{"compound": "rutile TiO2", "space_group": "P4_2/mnm, No. 136", "system": "Ti-site Tc (Tc_Ti), charge -1, spin 1, about D2h symmetry, nucleus: Tc with 6 O at 2.00 to 2.05 Å, part of the defect and with the most spin", "method": "HSE", "remark": "not checked against measurements", "quadrupole coupling eQVzz/h of ⁹⁹Tc [MHz]": -24.8, "field-gradient asymmetry η": 0.54}